Calculated properties

Compound	System	Method	Remark	Result
thermal ALD cycle Rh(acac)(CO)₂ / purge / HCOOH / purge for Rh on Rh(111)	doses: 10 Pa for 2 s then 100 Pa for 10 s, with 5 s purges, acac: acetylacetonate	a mean-field microkinetic model on rev-vdW-DF2 (worse than guessing on published processes)	this model missed its lab check; the model has no sink for the precursor's carbon, so any that stays limits growth; saturation is unsure, as dense layers rebuild the surface; unlimited, CVD-like growth from an endless supply of gas, with solid C favoured	net Rh growth per cycle (300 °C) 2.7 atoms/nm²
thermal ALD of RhSi on Si-terminated MnP-type RhSi(011) (axes b < a < c) from [RhCl(CO)2]2, then SiHCl3, then H2	doses: 10 Pa for 2 s then 100 Pa for 10 s then 100 Pa for 10 s, with 5 s purges	a mean-field microkinetic model on optB88-vdW//rev-vdW-DF2 (worse than guessing on published processes)	this model missed its lab check; growth from the precursor alone may be false; the model has no sink for the precursor's carbon, so any that stays limits growth; saturation is unsure, as dense layers rebuild the surface; self-limited growth, off the film's composition	net Rh growth per cycle (400 °C) 20 atoms/nm²; net Si growth per cycle (400 °C) 10 atoms/nm²